Bi2SSeTe [P21/m] | HSE06+D3 | mean nearest-neighbour (NN) separation for bismuth 2.711 Å
Ba$_2$BiO$_2$ScTe$_3$ [Cm] | r2SCAN meta-GGA | mean nearest-neighbour (NN) separation for bismuth 2.133 Å | mean nearest-neighbour (NN) separation for scandium 1.871 Å